| crystal | symmetry | case | theory | result |
|---|---|---|---|---|
| Zr₅WZn₂ | I4/mmm | -2% biaxial strain in the (110) plane | CHGNet 0.3.0 (machine-learned potential) | total energy per atom referenced to zero strain 3.109 meV atom⁻¹; mean biaxial stress (tension positive) -1.115 GPa |
| C4H8I4Sn | P-421c | +0.5% biaxial strain in the (110) plane | optPBE-vdW | total energy per atom referenced to zero strain -0.015 meV atom⁻¹; mean biaxial stress (tension positive) 0.092 GPa |
| ordered Hf₀.₆₂₅Zr₀.₃₇₅N | P2/m | -1.5% biaxial strain in the (001) plane | MACE-MPA-0 (machine-learned potential) | total energy per atom referenced to zero strain 7.100 meV atom⁻¹; mean biaxial stress (tension positive) -6.481 GPa |
| MoS₂ | P6̄m2 | +3% biaxial strain in the (0001) plane | PET-OMat-S+D3(BJ) (machine-learned potential) | total energy per atom referenced to zero strain 24.93 meV atom⁻¹; mean biaxial stress (tension positive) 7.148 GPa |
| Cs₂KTiF₆ | Fm3̄m | -0.75% biaxial strain in the (111) plane | PET-OMat-S (machine-learned potential) | total energy per atom referenced to zero strain 0.309 meV atom⁻¹; mean biaxial stress (tension positive) -0.340 GPa |
| ordered Zr₀.₅Hf₀.₅SeTe | P2/m | +1.5% uniaxial strain along [100] | r2SCAN+rVV10 | total energy per atom referenced to zero strain 0.583 meV atom⁻¹; σ_uniaxial (tensile > 0) 0.438 GPa |
| ZrPtS₄ | P2/m | +1% uniaxial strain along [001], other dimensions held | PET-OMat-S+D3(BJ) (machine-learned potential) | total energy per atom referenced to zero strain 0.649 meV atom⁻¹; σ_uniaxial (tensile > 0) 0.990 GPa |
| BiSeI | P2₁/m | +0.5% biaxial strain in the (100) plane | r2SCAN+D3(BJ) | total energy per atom referenced to zero strain 0.213 meV atom⁻¹; mean biaxial stress (tension positive) 0.197 GPa |
| B3 BeTe | - | +1.6% biaxial strain in the (111) plane | CHGNet 0.3.0+D3(BJ) (machine-learned potential) | total energy per atom referenced to zero strain 4.990 meV atom⁻¹; mean biaxial stress (tension positive) 2.141 GPa |
| BaNiO₂ | Cmcm | +1.6% biaxial strain in the (100) plane | MACE-MPA-0 (machine-learned potential) | total energy per atom referenced to zero strain 4.308 meV atom⁻¹; mean biaxial stress (tension positive) 2.494 GPa |
| beta-As₂Te₃ | R3̄m | +2.4% uniaxial strain along [0001], other dimensions held | rev-vdW-DF2 | total energy per atom referenced to zero strain 1.936 meV atom⁻¹; σ_uniaxial (tensile > 0) 0.888 GPa |
| GeSb₄Se₇ | P3̄m1 | +1% uniaxial strain along [1-100] | r2SCAN+rVV10 | total energy per atom referenced to zero strain 0.607 meV atom⁻¹; σ_uniaxial (tensile > 0) 0.756 GPa |
| ZrSiS | P4/nmm | -3% biaxial strain in the (110) plane | DFT-r2SCAN | total energy per atom referenced to zero strain 33.30 meV atom⁻¹; mean biaxial stress (tension positive) -11.16 GPa |
| pyrochlore Y₂Mo₂O₇ | - | +1% biaxial strain in the (001) plane | MACE-MPA-0 (machine-learned potential) | total energy per atom referenced to zero strain 2.346 meV atom⁻¹; mean biaxial stress (tension positive) 2.890 GPa |
| Zr₂TiPtS₈ | P2/m | +3.6% uniaxial strain along [010] | r2SCAN+D3(BJ) | total energy per atom referenced to zero strain 11.63 meV atom⁻¹; σ_uniaxial (tensile > 0) 4.979 GPa |
| ordered Hg₀.₇₅Zn₀.₂₅S₀.₂₅Te₀.₇₅ | R3m | +3.6% shear strain between [11-20] and [0001] | DFT-r2SCAN | total energy per atom referenced to zero strain 0.574 meV atom⁻¹; shear stress 0.330 GPa |
| Co₃PtNi₂ | I4₁/amd | +1.2% biaxial strain in the (001) plane | PET-OMat-S (machine-learned potential) | total energy per atom referenced to zero strain 2.197 meV atom⁻¹; mean biaxial stress (tension positive) 2.460 GPa |
| WZ InAs | - | +6.75% shear strain between [0001] and [1-100] | DFT-PBEsol | total energy per atom referenced to zero strain 8.318 meV atom⁻¹; shear stress 1.407 GPa |
| keatite (SiO₂) | P4₃2₁2 | +0.75% uniaxial strain along [001] | CHGNet 0.3.0 (machine-learned potential) | total energy per atom referenced to zero strain 0.073 meV atom⁻¹; σ_uniaxial (tensile > 0) 0.226 GPa |
| CuBS2 | I-42d | +1.12% shear strain between [110] and [001] | PET-MAD-S 1.6 (machine-learned potential) | total energy per atom referenced to zero strain 0.450 meV atom⁻¹; shear stress 0.890 GPa |
| C₈H₅ClN₄ | P1̄ | -0.5% biaxial strain in the (001) plane | CHGNet 0.3.0+D3(BJ) (machine-learned potential) | total energy per atom referenced to zero strain 0.625 meV atom⁻¹; mean biaxial stress (tension positive) 0.290 GPa |
| Sr₂Si₃ | Cmcm | +1.2% biaxial strain in the (001) plane | PET-OMat-S (machine-learned potential) | total energy per atom referenced to zero strain 1.543 meV atom⁻¹; mean biaxial stress (tension positive) 0.825 GPa |
| PbSn₄HgSe₆ | P2/m | +2% biaxial strain in the (010) plane | MACE-MPA-0 (machine-learned potential) | total energy per atom referenced to zero strain 4.058 meV atom⁻¹; mean biaxial stress (tension positive) 1.181 GPa |
| Mn4FeRu3Ni4Ga4 | P-43m | +1.5% uniaxial strain along [111] | CHGNet 0.3.0 (machine-learned potential) | total energy per atom referenced to zero strain 0.523 meV atom⁻¹; σ_uniaxial (tensile > 0) 1.574 GPa |
| FeB-type TiSi | Pnma | +2.4% shear strain between [001] and [100] | PET-OMat-S (machine-learned potential) | total energy per atom referenced to zero strain 2.675 meV atom⁻¹; shear stress 2.378 GPa |
| delafossite CuAlO₂ | R3̄m | +3% uniaxial strain along [1-100], other dimensions held | rigid-ion Morse (force field) | total energy per atom referenced to zero strain 7.319 meV atom⁻¹; σ_uniaxial (tensile > 0) 7.600 GPa |
| antiperovskite Sr3SnO | Pm-3m | +1.5% shear strain between [110] and [001] | optB88-vdW | total energy per atom referenced to zero strain 0.796 meV atom⁻¹; shear stress 0.626 GPa |
| MgSn₃PbSe₅ | Cm | -0.5% uniaxial strain along [001] | DFT-PBEsol | total energy per atom referenced to zero strain 0.101 meV atom⁻¹; σ_uniaxial (tensile > 0) -0.224 GPa |
| Pt7Cu | Fm-3m | +3% biaxial strain in the (001) plane, other dimensions held | GFN1-xTB (tight binding) | total energy per atom referenced to zero strain 34.53 meV atom⁻¹; mean biaxial stress (tension positive) 9.249 GPa |
| Ca₃V₂O₈ | C2/m | -0.75% uniaxial strain along [010] | PET-OMat-S (machine-learned potential) | total energy per atom referenced to zero strain 0.262 meV atom⁻¹; σ_uniaxial (tensile > 0) -0.790 GPa |
| GdH3 | P63/mmc | +1% biaxial strain in the (0001) plane | PET-OMat-S (machine-learned potential) | total energy per atom referenced to zero strain 1.463 meV atom⁻¹; mean biaxial stress (tension positive) 2.278 GPa |
| Cs₂InCl₅ | P4/mmm | -0.5% uniaxial strain along [100] | DFT-PBEsol | total energy per atom referenced to zero strain 0.053 meV atom⁻¹; σ_uniaxial (tensile > 0) -0.099 GPa |